Calculated properties

Compound; Symmetry; Theory; Remark; Total magnetic moment per atom [μB/atom]
ordered CdTe0.25S0.75; R3m; HSE06+D3; -; 0.00
Sm2S3; Pnma; HSE06+D3; 4f moments left out; 0.00
CdAg2SiSe2S2; Pc; HSE06 hybrid DFT; -; 0.00
AlZnHf; Imma; DFT (PBEsol); -; 0.00
W7NbTa24; Fmmm; r2SCAN meta-GGA; -; 0.00
CrRb2S3; C2/c; r²SCAN+rVV10; the magnetic order is undecided; 0.33
La12Sb3AsO28; C2/m; r²SCANh; -; 0.00
NaZr2S4; R-3m; r2SCAN meta-GGA; -; 0.00
Ta3Te4Se2; C2/m; r²SCAN+D4; -; 0.00
GeSi2As3; Cm; r²SCAN+D4; -; 0.00
CoY2BaO5; Pnma; HSE06 hybrid DFT; -; 0.00
Sn16NiCa47O16; Fmm2; r2SCAN meta-GGA; the magnetic order is undecided; 0.01
SmLiS2; I41/amd; r2SCAN meta-GGA; 4f moments left out; 0.00
In2Sc4O9; P-3c1; HSE06 hybrid DFT; -; 0.00
ilmenite-type LiAsO3; R-3; r2SCAN meta-GGA; -; 0.00
SnCuNd2O6; P21/m; r2SCAN meta-GGA; 4f moments left out; 0.00
ScHf4N5; I4/m; r2SCAN meta-GGA; -; 0.00
Rb2S2; P-62m; r²SCAN+rVV10; -; 0.00
Y4Se7; P-4b2; optB86b-vdW; -; 0.00
K2SrIn7; Cmcm; r2SCAN meta-GGA; -; 0.00
CoMoC2O4N2H8; P21/c; r²SCAN+rVV10; the magnetic order is undecided; 0.17
Li3AgSn; R3m; r²SCAN+rVV10; -; 0.00
RbAuBi2; P2/m; r²SCAN+rVV10; -; 0.00
ordered CuAlTe0.5Se1.5; C2; r²SCAN+rVV10; -; 0.00